Simulation summary

Compound, Space group, measured, Method, Remark, Heat of formation [eV per atom]
orthorhombic IrRh3, "Pmmm, orthorhombic", -, DFT-HSE06, -, -0.01
monoclinic AlInGaBAs4, "Pm, monoclinic", -, LAK, doubtful: it includes the strain energy of another functional's geometry, -0.23
tetragonal SrPdSi3, "I4mm, tetragonal", -, DFT-r2SCAN, -, -0.53
Ca2CdSeO6, R-3, -, SCAN+rVV10, -, -2.03
triclinic Ag2LiAsTeSe3, "P1, triclinic", -, DFT-PBEsol, -, -0.21
rhombohedral BeZn3Se3Te, "R3m, rhombohedral", -, AM05, doubtful: it includes the strain energy of another functional's geometry, -0.54
rhombohedral VB2, "R-3m, rhombohedral", "VB2 (hexagonal, P6/mmm): formation enthalpy = -203.9 kJ/mol", r2SCAN-L, -, -0.34
Cu2Al3, P-3m1, -, DFT-r2SCAN, -, -0.19
monoclinic CaAu2P, "Cm, monoclinic", -, TM, -, -0.48
rhombohedral Pb4ZnS5, "R-3m, rhombohedral", -, PET-MAD-S 1.6 (machine-learned potential), -, -0.66
tetragonal ZrAg5, "P4/mmm, tetragonal", -, DFT-PBEsol, -, -0.02
orthorhombic Ni5Sn, "Cmmm, orthorhombic", -, MS-PBEl, -, -0.07
cubic Ba3MgO, "Pm-3m, cubic", -, WC, doubtful: it includes the strain energy of another functional's geometry, -1.04
tetragonal K2NaTiOF5, "I4mm, tetragonal", -, WC, doubtful: it includes the strain energy of another functional's geometry, -3.04
half-Heusler TaIrSn, -, -, RPA@r2SCAN, -, -0.59
monoclinic Cu2CdSnSeSTe2, "Cm, monoclinic", -, AM05, doubtful: it includes the strain energy of another functional's geometry, -0.24
tetragonal WFe2Ni, "I4/mmm, tetragonal", -, DFT-r2SCAN, -, 0.18
La2Pb2S3OCl2, Pm, -, DFT-PBEsol, -, -1.75
tetragonal NiCuSn, "I4/mmm, tetragonal", -, DFT-r2SCAN, doubtful: it includes the strain energy of another functional's geometry, -0.06
YNbN2, P63/mmc, -, optB88-vdW, -, -1.74
tetragonal Li2InBS4, "I-4, tetragonal", -, PET-OMat-S (machine-learned potential), -, -0.86
tetragonal AuCu2In, "I-4m2, tetragonal", -, PET-OMat-S (machine-learned potential), -, -0.05
trigonal HfZr2S4Se2, "P-3m1, trigonal", -, DFT (LDA), -, -1.58
orthorhombic Pb2IrO3, "Immm, orthorhombic", -, vdW-DF-cx, -, -0.82
chalcopyrite ZnGeP2, I-42d, formation enthalpy = -96.7 kJ/mol, TM, -, -0.15
InAl4PSb4, R3m, -, r2SCAN+SOC, -, -0.28
tetragonal MgAg2GeS4, "P-42m, tetragonal", -, AM05, -, -0.49
hexagonal Ti2Te, "P6_3/mmc, hexagonal", -, SOGGA, -, -0.36
Hf4ZrTiSn2, I4/mmm, -, RPA@r2SCAN, -, -0.29
Hf3NbCN2, I4mm, -, DFT-r2SCAN, -, -1.27
Ba3TiSn2O9, P-3m1, -, DFT-r2SCAN, -, -2.78
tetragonal TiIr5P, "P4/mmm, tetragonal", -, DFT (LDA), doubtful: it includes the strain energy of another functional's geometry, -0.56